When Ga4N3P [R3m] (external pressure of 8 GPa) is calculated with HSE06, the DOS near EF (about ±0.2 eV) is 0.032 states/eV per atom.
We ran PBEsol on Sn3P4 [P-43m] (+0.8% (111) biaxial strain) and found that its hole effective mass (harmonic mean over directions) is 0.378 m0, its median ħω of optical transitions is 3.038 eV, its strain energy per atom is 0.858 meV per atom and its mean in-plane stress (negative in compression) is 0.819 GPa.
When CuAgSbO3 [Pc] is calculated with PBEsol, the average volume per atom is 13.1 A^3/atom.
We ran BEEF-vdW on TaRh2 [Cmmm] (+1.5% biaxial strain in the (100) plane) and found that its DOS near EF (about ±0.2 eV) is 0.541 states/eV per atom.
When VRu2MoN4 [P3m1] is calculated with MACE-MPA-0 (machine-learned potential), the lowest ω_opt(Γ) (< 0 if imaginary) is 51.21 cm-1.
When MgNi2TaO6 [R3] is calculated with r2SCAN, the net magnetization is 0.30 μB per atom.
When AlTaN2O [P4mm] (external pressure of 10 GPa) is calculated with HSE12s+SOC, the calculated E_gap is 2.17 eV.
When YNi4Si6 [I-42m] is calculated with vdW-DF-cx, the calculated E_gap is 0.00 eV.